DFT results

crystal & space group & functional & density of states within about 0.4 eV of the Fermi energy [states/eV per atom] \\
\hline
trigonal Ni$_3$AuSn$_2$ & P3m1, no. 156 & vdW-DF-cx & 0.674 \\